DFT results

orthorhombic Ba2As2S5 [Pca2_1, #29] was studied in r²SCAN+SOC, where its valence-band spin-splitting energy equals 0.00 meV and its conduction band spin-splitting energy equals 0.00 meV.